Computed values

| Formula | Symmetry | Functional | Result |
|---|---|---|---|
| orthorhombic Y2PtSi | Amm2 | r²SCAN | platinum electric field gradient (Vzz) 38.3 ×10²¹ V/m²; ηQ(Pt) 0.11 |
| La3PtAg | P-1 | r²SCAN | platinum electric field gradient (Vzz) 16.0 ×10²¹ V/m²; ηQ(Pt) 0.15 |
| monoclinic La8AuAl2 | C2/m | r²SCAN | gold electric field gradient (Vzz) -6.00 ×10²¹ V/m²; ηQ(Au) 0.60; magnitude of e²qQ/h at the Au site 79.4 MHz; frequency of the uppermost Au NQR line 42.1 MHz |
| CuHg2F8 | C2/m | r²SCAN | copper electric field gradient (Vzz) 2.14 ×10²¹ V/m²; ηQ(Cu) 0.40; magnitude of e²qQ/h at the Cu site 11.4 MHz; mercury electric field gradient (Vzz) 7.91 ×10²¹ V/m²; ηQ(Hg) 0.79 |
| orthorhombic KAuThSe3 | Cmcm | r2SCAN+rVV10 | gold electric field gradient (Vzz) -9.44 ×10²¹ V/m²; ηQ(Au) 0.41 |
| ThAu2Si2 | I4/mmm | r²SCAN | thorium electric field gradient (Vzz) -0.37 ×10²¹ V/m²; magnitude of e²qQ/h at the Th site 27.6 MHz; frequency of the uppermost Th NQR line 8.29 MHz; gold electric field gradient (Vzz) -14.5 ×10²¹ V/m²; ηQ(Au) 0.00 |
| rhombohedral CoIrTe6 | R-3 | r²SCAN | iridium electric field gradient (Vzz) -1.84 ×10²¹ V/m²; ηQ(Ir) 0.00 |
| orthorhombic AuGe3Te4 | Amm2 | r2SCAN+rVV10 | gold electric field gradient (Vzz) 2.46 ×10²¹ V/m²; ηQ(Au) 0.33; magnitude of e²qQ/h at the Au site 32.6 MHz; frequency of the uppermost Au NQR line 16.6 MHz |
| La6PtZn5 | Cmmm | r²SCAN | platinum electric field gradient (Vzz) -6.75 ×10²¹ V/m²; ηQ(Pt) 0.47 |
| triclinic Tl2CaHgF6 | P-1 | r²SCAN | mercury electric field gradient (Vzz) 7.10 ×10²¹ V/m²; ηQ(Hg) 0.79; magnitude of e²qQ/h at the Hg site 66.4 MHz; frequency of the uppermost Hg NQR line 36.5 MHz |
| triclinic Sr2ZnIrO6 | P-1 | r²SCAN | iridium electric field gradient (Vzz) 1.96 ×10²¹ V/m²; ηQ(Ir) 0.07; magnitude of e²qQ/h at the Ir site 38.7 MHz; frequency of the uppermost Ir NQR line 19.4 MHz |
| tetragonal La2IrZn3Ge4 | P-4m2 | r²SCAN | iridium electric field gradient (Vzz) -4.62 ×10²¹ V/m²; ηQ(Ir) 0.00 |
| triclinic RbNa2HgF8 | P-1 | r²SCAN | mercury electric field gradient (Vzz) 4.73 ×10²¹ V/m²; ηQ(Hg) 0.37; magnitude of e²qQ/h at the Hg site 44.2 MHz; frequency of the uppermost Hg NQR line 22.6 MHz |
| orthorhombic IrCuGaAl | Cmme | r²SCAN | iridium electric field gradient (Vzz) -2.48 ×10²¹ V/m²; ηQ(Ir) 0.16; magnitude of e²qQ/h at the Ir site 48.9 MHz; frequency of the uppermost Ir NQR line 24.6 MHz |
| tetragonal RhPdPt2 | P4/mmm | r²SCAN | platinum electric field gradient (Vzz) -1.16 ×10²¹ V/m²; ηQ(Pt) 0.46 |
| V7Ir | I4/mmm | r²SCAN | iridium electric field gradient (Vzz) 5.55 ×10²¹ V/m²; ηQ(Ir) 0.00; magnitude of e²qQ/h at the Ir site 110 MHz; frequency of the uppermost Ir NQR line 54.8 MHz |